Computed values

When SrTi4(AsO4)6 [#148] is calculated with r2SCAN meta-GGA, the cell volume per atom is 14 Å3/atom.

When CsSc3ZrS6 [#11] is calculated with r2SCAN meta-GGA, the cell volume per atom is 25 Å3/atom.